DFT results

Within PET-OMAD-S (machine-learned potential), ScInS2 (P63/mmc, hexagonal) ((0001) biaxial strain, ε = -3%) (remark: without LO-TO splitting) is found to have a top zone-centre optical mode of 369 cm⁻¹.
zincblende SrO was studied in PET-OMat-S (machine-learned potential), where its energy difference ΔE vs. the rock salt (B1) structure equals 142.9 meV/atom.
In6Al2Sb5As3 (Cm, monoclinic) was studied in PET-OMat-S (machine-learned potential), where its Debye temperature (elastic) equals 221.5 K.
Within DD-r2SCANH, Be3ZnSe4 (P-43m, cubic) (under 10 GPa) is found to have a calculated VBM–CBM gap of 3.85 eV.
Ag3VTe4 (P-43m) (+2% biaxial strain in the (110) plane) was studied in DFT-PBEsol, where its mean atomic volume equals 31.5 Å^3/atom.
Within PET-OMAD-S (machine-learned potential), BeMgCd2Te4 (Cm) is found to have a polycrystalline shear modulus in the Voigt-Reuss-Hill approximation of 15.66 GPa, a modulus of elasticity (Hill average) of 41.77 GPa, a maximum zone-centre vibrational frequency of the computational cell of 433.9 cm⁻¹, a formation energy referenced to the Cm phases of BeCd3Te4 and BeMg3Te4 of 2.893 meV/atom, a Poisson's ratio (Voigt–Reuss–Hill average) of 0.333 and a longitudinal sound velocity v_l (polycrystalline) of 3.471 km/s.
Within MACE-MPA-0 (machine-learned potential), YHf2N3 (P-3m1, trigonal) is found to have an elastic stiffness coefficient c44 of 138.3 GPa, a Poisson's ratio (Voigt–Reuss–Hill average) of 0.261, a longitudinal sound velocity v_l (polycrystalline) of 6.071 km/s, a speed of sound (shear waves, polycrystal) of 3.455 km/s and a Debye temperature (elastic) of 492.9 K.
Within DFT (LDA), Sc3Ge (Pm-3m, cubic) is found to have a mean atomic volume of 18.9 Å^3/atom.
Hf2GaBi3 (P-4m2) (at 3 GPa) was studied in DFT-HSE06, where its calculated VBM–CBM gap equals 0.00 eV.
Within SevenNet-0 (machine-learned potential), Mg2ZrTiO6 (C2/m, monoclinic) is found to have a mean atomic volume of 11.3 Å^3/atom.
Within BLYP, ScInF6 (Fm-3m, cubic) (remark: doubtful: it includes the strain energy of another functional's geometry) is found to have a ΔH_f of -3.45 eV atom⁻¹.
Sc6AlGaSi4 (C2/m, monoclinic) ((001) biaxial strain, ε = -0.8%) was studied in vdW-DF2, where its electronic DOS in a window of about ±0.4 eV centered on the Fermi energy equals 0.604 states/eV per atom, its strain energy per atom equals 1.795 meV/atom and its avg. in-plane stress (+ = tension) equals -1.715 GPa.
Within PET-OMAD-S (machine-learned potential), löllingite (FeAs2) (under 4 GPa) (remark: without LO-TO splitting) is found to have a top zone-centre optical mode of 343 cm⁻¹.
Mg4BrClI6 (Cm, monoclinic) was studied in DFT (LDA), where its mean atomic volume equals 30.4 Å^3/atom.
In2Al5As4P3 (R3m, rhombohedral) was studied in SCAN+rVV10, where its conduction-band effective mass equals 0.34 m_0.
Within DFT (LDA), NbSi (P213, cubic) (remark: doubtful: it includes the strain energy of another functional's geometry) is found to have a ΔE relative to Cmcm of 106.9 meV/atom.
LiScO2 (I-42d, tetragonal) was studied in MGGAC, where its conduction-band effective mass equals 1.00 m_0.
Within DFT-r2SCAN, BaMg2P2O8 (R-3, rhombohedral) is found to have a static dielectric constant κ of 8.8.
Hf3Nb5Ru4 (I4/mmm, tetragonal) ([001] axis strained uniaxially by +2%) was studied in DFT-r2SCAN (remark: without LO-TO splitting), where its top zone-centre optical mode equals 232 cm⁻¹.
Experimentally, unstrained SiC (2H, P63mc) has a band gap of 3.3 eV. Within GFN1-xTB (tight binding), 2H-SiC (P63mc, hexagonal) ([0001] axis strained uniaxially by -4.5%) is found to have a calculated VBM–CBM gap of 2.83 eV.
Within DFT (LDA), AgAl2Se3I (Cm) (on the lattice of AgAl2S3I) is found to have a calculated VBM–CBM gap of 1.39 eV.
KLiGeF6 (P312, trigonal) was studied in r2SCAN+D3(BJ)-ATM, where its static dielectric constant κ equals 4.6.
YInSc2Te2 (P4mm, tetragonal) was studied in TM, where its electronic DOS in a window of about ±0.4 eV centered on the Fermi energy equals 0.876 states/eV per atom.
Within DFT-PBEsol, CuGePS (R3m, rhombohedral) (lattice parameters set to CuGePSe values) is found to have a calculated VBM–CBM gap of 0.00 eV.